First-principles data

- TlNF (space group #14): hybrid DFT (HSE06) calculated smallest valence-to-conduction band separation at the same k-point 4.38 eV, calculated E_gap with SO coupling 4.19 eV, calculated smallest direct gap including spin–orbit coupling (SOC) 4.27 eV